solid Hf(C8H13O3)4 (C8H13O3 has SMILES CC([O-])=CC(=O)OC(C)(C)C), molecular crystal, space group I41/a, 2 formula units per primitive cell, hypothetical packing copied from the Zr analogue
functional: rev-vdW-DF2
mean Hf-O bond length: 2.181 Å
shortest intermolecular O-H contact: 2.56 Å
shortest intermolecular H-H contact: 2.31 Å
shortest intermolecular C-H contact: 2.89 Å

solid HfSn(OtBu)6, molecular crystal, space group P3, 3 formula units per primitive cell
functional: rev-vdW-DF2
mean Hf-O bond length: 2.121 Å
mean Sn-O bond length: 2.127 Å
mean bridged Hf-Sn distance: 3.219 Å
shortest intermolecular H-H contact: 2.13 Å
shortest intermolecular C-H contact: 2.82 Å
shortest intermolecular C-C contact: 3.62 Å

solid Hf(mmp)2(OtBu)2, molecular crystal, space group P212121, 4 formula units per primitive cell, an ordered model of a disordered crystal
functional: rev-vdW-DF2
mean Hf-O bond length: 2.120 Å
shortest intermolecular H-H contact: 2.19 Å
shortest intermolecular C-H contact: 2.82 Å
shortest intermolecular O-H contact: 2.65 Å